r2SCAN+rVV10 run on clean W(110), reaction SiMe3(OMe) → C4H11OSi* + H* (by C-H scission; SiMe3(OMe) = methoxytrimethylsilane), 1.13 nm² cell (remark: this method missed its lab check on barriers) finished: transition-state energy relative to the adsorbed state = 0.33 eV, TS energy relative to separated reactants = -0.73 eV
ωB97M-V//ωB97X-D3(BJ) run on gas-phase ion-pair formation e⁻ + SiMe3(NMe2) → SiMe2(NMe2)⁺ + CH3⁻ + e⁻ (remark: not checked against measurements) finished: reaction threshold energy from thermochemistry at 0 K = 9.20 eV
r2SCAN+rVV10 run on free-standing HfO2 slab (parent phase: polar orthorhombic Pca21, orientation: (001), cation layers: 6), polar axis c, at +1.5% biaxial strain, with 1 × (OH⁻ added on the positive face and H⁺ added on the negative face) per 27 Å² cell (remark: not checked against measurements) finished: percent change in the distance between cation planes 1 and 2 with respect to the bulk (counting from the positively polarized surface) = -4.8 %, percent change in the distance between cation planes 2 and 3 with respect to the bulk (counting from the positively polarized surface) = -0.9 %, percent change in the distance between cation planes 3 and 4 with respect to the bulk (counting from the positively polarized surface) = -0.8 %, percent change in the distance between cation planes 4 and 5 with respect to the bulk (counting from the positively polarized surface) = 0.5 %, percent change in the distance between cation planes 5 and 6 with respect to the bulk (counting from the positively polarized surface) = -1.6 %
HSE06 ΔSCF on r2SCAN geometries run on In-Ga-Zn oxide (amorphous, 1:3:6 metal atomic ratio), defect-free, quenched sample 1 (remark: such values missed their lab check; a learned potential made the glass) finished: avg. O 1s − In 3d BE separation shift (sample minus In2O3 crystal) = 0.01 eV, change in the mean core-level separation Eb(O 1s) − Eb(Ga 2p) compared with the β-Ga2O3 crystal = -0.27 eV, avg. O 1s − Zn 2p BE separation shift (sample minus ZnO crystal) = -0.22 eV